## Hf2ZrRh (P4/mmm)
r2SCAN results
resistivity times mean free path along worst axis: 11.7 ×10⁻¹⁶ Ω m²